We ran optB86b-vdW on Fe4 Ga3 Ge1 (space group P4/mmm, no. 123) and found that its total magnetic moment per atom is 0.19 Bohr magnetons per atom.